Q: What does GGA-PBEsol give for NdRh3C in Pm-3m (biaxially strained by -0.75% in the (001) plane)?
A: The strain energy Es is 1.688 meV/atom and the mean biaxial stress (tension positive) is -2.420 GPa.

Q: What does PET-OMAD-S (machine-learned potential) give for ZrTi5N6 in C2/m (uniaxial [100] strain of +1%)?
A: The strain energy Es is 0.969 meV/atom and the uniaxial tensile stress (negative in compression) is 3.194 GPa.

Task: estimate the MACE-MPA-0 (machine-learned potential) result for ordered W0.75Mo0.25C in Imm2 (uniaxial [100] strain of -0.75%).
Answer: strain energy Es 1.112 meV/atom and uniaxial tensile stress (negative in compression) -4.646 GPa

Task: estimate the PET-OMat-S (machine-learned potential) result for PdNi3GeSi3 in Pm (biaxially strained by -2.25% in the (100) plane).
Answer: strain energy Es 7.287 meV/atom and mean biaxial stress (tension positive) -4.081 GPa

Q: What does GGA-PBEsol give for ordered Cd0.5Zn0.5Se0.5Te0.5 in P3m1 (uniaxial [11-20] strain of -0.8%)?
A: The strain energy Es is 0.357 meV/atom and the uniaxial tensile stress (negative in compression) is -0.434 GPa.

Q: What does MACE-MPA-0+D3(BJ) (machine-learned potential) give for ordered Ga0.5Al1.5O3 in R-3 (biaxially strained by -2% in the (0001) plane)?
A: The strain energy Es is 13.36 meV/atom and the mean biaxial stress (tension positive) is -11.72 GPa.

Q: What does PET-OMAD-S (machine-learned potential) give for K2Si2O5 in I41/a (+2% biaxial strain parallel to (110), zero out-of-plane strain)?
A: The strain energy Es is 5.124 meV/atom and the mean biaxial stress (tension positive) is 2.410 GPa.

Q: What does PET-OMAD-S (machine-learned potential) give for ScInAl2O6 in R3 (-3% biaxial strain in the (0001) plane, other dimensions held)?
A: The strain energy Es is 32.12 meV/atom and the mean biaxial stress (tension positive) is -18.40 GPa.

Task: estimate the rigid-ion Morse (force field) result for cuprite Cu2O (uniaxial strain ∥ [111]: +3%, transverse dimensions constant).
Answer: strain energy Es 4.842 meV/atom and uniaxial tensile stress (negative in compression) 3.916 GPa

Task: estimate the DFT-LDA result for ZnCd3O4 in P-43m (-0.5% biaxial strain in the (111) plane).
Answer: strain energy Es 0.334 meV/atom and mean biaxial stress (tension positive) -0.737 GPa

Task: estimate the MACE-MPA-0 (machine-learned potential) result for ordered GaP0.5As0.5 in Pmc21 (uniaxial [010] strain of +3.6%).
Answer: strain energy Es 8.984 meV/atom and uniaxial tensile stress (negative in compression) 3.550 GPa

Q: What does PET-OMat-S+D3(BJ) (machine-learned potential) give for ordered BaZr0.5Ti0.5O3 in P4/mmm (uniaxial [110] strain of +3%)?
A: The strain energy Es is 9.368 meV/atom and the uniaxial tensile stress (negative in compression) is 7.118 GPa.

Task: estimate the SevenNet-l3i5 (machine-learned potential) result for ordered W0.75Mo0.25 in P2/m (uniaxial [100] strain of +1.5%).
Answer: strain energy Es 2.453 meV/atom and uniaxial tensile stress (negative in compression) 3.228 GPa

Task: estimate the PET-OMat-S (machine-learned potential) result for ordered Hf0.25Zr0.75O2 in P-4m2 (+1.5% biaxial strain parallel to (001), zero out-of-plane strain).
Answer: strain energy Es 8.807 meV/atom and mean biaxial stress (tension positive) 7.897 GPa

Task: estimate the DFT-LDA result for β-SnSe in Cmcm (biaxially strained by -1.5% in the (010) plane).
Answer: strain energy Es 4.529 meV/atom and mean biaxial stress (tension positive) -2.102 GPa

Task: estimate the PET-MAD-S 1.6 (machine-learned potential) result for ordered Ga0.5Al0.5Sb in R3m (+2% biaxial strain parallel to (0001), zero out-of-plane strain).
Answer: strain energy Es 8.767 meV/atom and mean biaxial stress (tension positive) 2.277 GPa

Q: What does GGA-PBEsol give for Ge2Si3 in C2/m (+2.4% biaxial strain in the (001) plane) (remark: doubtful)?
A: The strain energy Es is 11.76 meV/atom.

Q: What does GGA-PBE give for HfZrNbN3 in Imm2 (+2.25% biaxial strain parallel to (100), zero out-of-plane strain) (remark: doubtful)?
A: The strain energy Es is 21.80 meV/atom.

Q: What does SevenNet-0 (machine-learned potential) give for Ti2TaWCo8 in R3m (-1% biaxial strain in the (0001) plane)?
A: The strain energy Es is 2.385 meV/atom and the mean biaxial stress (tension positive) is -3.145 GPa.

Task: estimate the GGA-PBEsol result for La3Al3N2O6 in Cm (uniaxial [001] strain of +2.4%).
Answer: strain energy Es 4.172 meV/atom and uniaxial tensile stress (negative in compression) 3.854 GPa

Task: estimate the PET-OMat-S (machine-learned potential) result for wurtzite H4NF (biaxially strained by +1% in the (0001) plane).
Answer: strain energy Es 0.240 meV/atom and mean biaxial stress (tension positive) 0.386 GPa

Q: What does MACE-MPA-0 (machine-learned potential) give for LaFeNi4 in P-6m2 (biaxially strained by +2.25% in the (0001) plane)?
A: The strain energy Es is 8.110 meV/atom and the mean biaxial stress (tension positive) is 3.719 GPa.

Q: What does GGA-PBEsol give for a nanosheet of Ni2PClBr2 (in-plane uniaxial ε = -1.5%, ⊥ shortest lattice translation) (remark: doubtful)?
A: The strain energy Es is 1.492 meV/atom.

Task: estimate the PBE+D3 result for zinc blende ZnTe (biaxially strained by -0.5% in the (001) plane).
Answer: strain energy Es 0.274 meV/atom and mean biaxial stress (tension positive) -0.321 GPa